DFT results

Calculations on a V$_{\mathrm{Se}}^{×}$ center (site 2 of 5) in Hf$_{4}$TaSe$_{10}$ [P$\bar{3}$m1] (45-site supercell, all Δμ = 0 relative to the elemental phases) with r2SCAN+D3(BJ) yield a defect formation energy of 4.13 eV.
With DFT (r2SCAN), we obtain for a Hf$_{\mathrm{Ti}}$ center in L12 titanium trialuminide [Pm$\bar{3}$m] (1 out of 8) an a of 3.970 Å, an avg. dopant–NN distance (12 neighbors) of 2.838 Å and an atomic volume change ΔΩ/Ω$_{0}$ of 1.064 %.